First-principles data

r2SCAN gives a single hafnium impurity atom in tetragonal YAg2Si2 (I4/mmm, No. 139) (remark: it replaces Y; with a chemical potential of -2.1 eV for the replaced atom) an E_sol relative to the pure solute element of 0.01 eV. r²SCAN+rVV10 gives the neutral Vac(Rb) defect in monoclinic Rb3BAs2 (C2/c, No. 15) (Wyckoff 4e, x = 0, y = 0.15, z = 0.25, rubidium-rich growth conditions) a defect formation energy without geometry optimisation of 2.52 eV. r2SCAN predicts that infinite-layer LaNiO2 (100) (terminated by NiO over LaO) has a work function of 4.45 eV. r2SCAN gives a randomly mixed alloy of YScO3 (Ia-3, No. 206) an E_f of -3.83 eV per atom.